First-principles data

Compound & System & Functional & Remark & Log10 of the uptake rate on bare Si over that on SiOCH (400 °C) & Log10 of the uptake rate on bare Si over that on SiOCH (500 °C) \\
\hline
bare Si(100), with buckled dimers (p(2×2)) versus methylated amorphous SiO2 (a model of SiOCH), with 2.8 Si-CH3 and 1.4 OH per nm² & initial uptake of methylsilane with no inhibitor, precursor at 10 Pa & transition-state theory on HSE06-D3(BJ)//r2SCAN+rVV10 (no better than guessing on published processes) & r2SCAN+rVV10 missed its lab check on sticking probabilities; first steps on ideal surfaces, not a film's selectivity; one patch of a glass that a learned potential made; the slab may have a lower form; this approach missed its lab check on selectivity; uptake on bare Si may be too low & 11.5 & 9.9 \\